Calculated properties

Al2SbBi (space group No. 115) by LDA => formation energy from the elements 0.0 eV/atom
Bi2Si2O7 (space group No. 12), (001) in-plane biaxial strain of -0.5% by mBJ => computed minimum vertical band gap 3.631 eV